r2SCAN predicts that one excess Pb atom in hydrogenated a-SiN at 20 at.% H (charge 0, mean over cells' lowest sites) (remark: the glass is a bond-switching model; the guest binds to a flaw of the glass in some cells) has a net Bader charge of Pb of 1.19 e and a total magnetic moment of 0.0 Bohr magnetons.